We ran r²SCAN+rVV10 on La6RhP2S3 [C2/m] and found that its volume is 26.3 A^3/atom.
We ran r2SCAN meta-GGA on the lead aluminum oxide PbAl4O7 [Pmn2_1] and found that its volume is 13.5 A^3/atom.